Simulation summary

Cd2HgS3 [P3m1], (11-20) surface, 6.2 Å film
functional: SCAN
remark: doubtful: it includes the strain energy of another functional's geometry
γ_surf: 0.42 J m-2